{"formula": "monoclinic Ho(SeO3)F", "sg": "P21/c, #14", "xc": "DFT-r2SCAN", "E_f [eV/atom]": -2.61}
{"formula": "AgInSiS4", "sg": "I-4", "xc": "DFT-r2SCAN", "E_f [eV/atom]": -0.66}